First-principles data

Crystal, System, Method, Remark, ¹⁷O quadrupole coupling C_Q (eQV_zz/h) [MHz]
"InGaZnO4 (amorphous, low density, 4.75 g/cm³)", "O atom (bonded to 1 In, 1 Ga and 1 Zn; 3.98 Å from the defect) at interstitial H (charge +1; as a hydroxyl; nearest metals Zn at 2.4 Å, In at 2.5 Å, Zn at 2.6 Å, Ga at 3.3 Å and Ga at 3.7 Å)", HSE06 on r2SCAN geometries, such values missed their lab check; a learned potential made the glass, 3.54